DFT results

## Fe3PtPdNi (Amm2), (010) surface, 3.7 Å film
MACE-MPA-0 (machine-learned potential) results
surface energy: 1.82 J/m2

## Cu3In2AlO6 (C2/m), (100) surface, 14.3 Å film
LDA results
remark: doubtful: it includes the strain energy of another functional's geometry
surface energy: 1.92 J/m2

## InBPAs (P3m1), (11-20) surface, 3.7 Å film
r2SCAN results
ionization potential: 5.55 eV

## ZrTi₂N₂O (I4mm)
PET-OMat-S (machine-learned potential) results
volume: 10.7 Å³/atom

## Fe₃NiS₄ (iron nickel sulfide), two-dimensional crystal
PBE results
remark: doubtful
density of states within about 0.4 eV of the Fermi level: 0.628 states/eV per atom

## ordered Hf₀.₁₂₅Ti₀.₈₇₅Si (Pm), neutral Si monovacancy (site 7 of 8), 32-atom cell
r2SCAN results
mean outward shift of the defect site's first shell of neighbours: -0.018 Å
largest shift of a host atom: 0.148 Å

## η2-AlCu, In-for-Al substitution (next to 5 Al and 6 Cu), 1 in 15
PBEsol results
density of states within about 0.4 eV of the Fermi level: 0.199 states/eV per atom

## TaVN (tantalum vanadium nitride) (P4/nmm), (100) face, 4.6 Å film
r2SCAN results
density of states within about 0.2 eV of the Fermi level: 0.781 states/eV per atom

## SnSi7 (P3m1), neutral Si vacancy (site 1 of 7), 32-atom cell, Sn-rich
PBEsol results
formation energy: 3.12 eV

## CdHgPCl (Pmm2), Te substituting for P, 25% Te
rev-vdW-DF2 results
mean distance from the doped site to its 4 nearest neighbours: 2.888 Å
change in volume per atom: -1.280 %

## NiAl7 (P-6m2)
PBEsol results
volume: 15.3 Å³/atom

## ordered Sn₁.₅Ge₁.₅C (R3m)
PBE results
theoretical band gap: 0.00 eV

## InGaAlN₃ (indium gallium aluminum nitride) (P3m1), neutral Al antisite on the Ga site (site 2 of 2), 36-atom cell
PBEsol results
mean outward shift of the defect site's first shell of neighbours: -0.045 Å
largest shift of a host atom: 0.055 Å

## W2Si3Ge (Amm2), neutral Ge vacancy, 36-atom cell, from the pure elements
r2SCAN results
formation energy: 1.80 eV

## zinc-blende SnC
vdW-DF-cx results
bulk modulus: 115 GPa

## ordered Na₀.₅Li₂.₅P (P3m1), (11-20) face, 6.5 Å film
PBEsol results
mean distance to the nearest neighbour: 2.502 Å
distance between the film's outermost nuclei: 6.512 Å
shortest distance between two atoms: 2.383 Å